First-principles data

Crystal, Space group, Method, Mean atomic volume [Å³ per atom]
Ti3Pd2PtIn3, P-62m, MACE-MPA-0 (machine-learned potential), 18
ordered Si0.5Sn0.5, P4322, MACE-MPA-0 (machine-learned potential), 27
Ce2In, P63/mmc, PBEsol, 27
Cu2Co2Al7, C2/m, PBEsol, 13